| Compound | System | Theory | Remark | Specific resistance added to the clean boundary's [fΩ m²] | Specific resistance [fΩ m²] | Mean electron reflection probability [%] | Landauer conductance per area [×10¹⁵ S/m²] |
|---|---|---|---|---|---|---|---|
| C at the Σ9 (221)[1-10] symmetric tilt grain boundary in bcc Mo | interstitial solute, areal density 3.36 nm⁻² | r²SCAN + Landauer transport | this method missed its lab check on pure metals' clean boundaries; may not be converged | 0.094 | 0.988 | 54.2 | 0.5485 |
| interstitial O at the Σ11 (113)[1-10] symmetric tilt grain boundary in L12 Al3Sc | solute coverage of 0.9 nm⁻² | r²SCAN + Landauer transport | this method missed its lab check on pure metals' clean boundaries; may not be converged | 0 | 1.73 | 49.8 | 0.2872 |
| Al at the (11-22)[1-100] symmetric tilt boundary in hexagonal close-packed Ru | substituted for Ru, areal solute concentration 4.23 atoms/nm² | PBEsol + Landauer transport | the same calculation in r2SCAN missed its lab check on pure metals' clean boundaries; may not be converged | 0.235 | 0.629 | 51.2 | 0.8146 |
| Ru at the Σ11 (113)[1-10] symmetric tilt grain boundary in fcc Rh | substituted for Rh, areal solute concentration 2.78 atoms/nm² | PBEsol + Landauer transport | the same calculation in r2SCAN missed its lab check on pure metals' clean boundaries; the solute hardly binds there; the solute's site lies off the boundary plane; may not be converged | 0.029 | 0.230 | 35.0 | 1.523 |
| Mn substituting for Al at the Σ3 (111)[1-10] symmetric tilt grain boundary in CsCl-type RuAl | solute coverage of 6.49 nm⁻² | r²SCAN + Landauer transport | this method missed its lab check on pure metals' clean boundaries; the solute hardly binds there; the solute's site lies off the boundary plane; what a magnetic solute adds depends strongly on the functional; may not be converged | 0.36 | 1.86 | 72.1 | 0.3871 |
| O at the interface of a Σ13 (320)[001] symmetric tilt bicrystal of fcc Cu | interstitial solute, areal density 4.34 nm⁻² | LAK + Landauer transport | the same calculation in r2SCAN missed its lab check on pure metals' clean boundaries; the solute changed the boundary's structure; may not be converged | 0.638 | 0.759 | 46.9 | 0.6178 |
| O at the Σ11 (113)[1-10] symmetric tilt grain boundary in fcc Ir | substituted for Ir, areal solute concentration 8.16 atoms/nm² | LAK + Landauer transport | the same calculation in r2SCAN missed its lab check on pure metals' clean boundaries; the solute changed the boundary's structure | 0.604 | 0.904 | 64.4 | 0.7121 |
| Al_Si at the (112)[1-10] STGB in C11b MoSi2 | solute coverage of 1.22 nm⁻² | r²SCAN + Landauer transport | this method missed its lab check on pure metals' clean boundaries; may not be converged; sensitive to the cell, as the crystal has few channels | 3.2 | 18.0 | 70.0 | 0.03890 |